Simulation summary

an estimate of Ce³⁺'s light (r2SCAN+U ΔSCF and a learned potential's force constants, scaled to measurement) run on tetragonal LaMgAlSiN4 (I-4) finished: estimated Ce³⁺ 5d→4f emission energy = 2.43 eV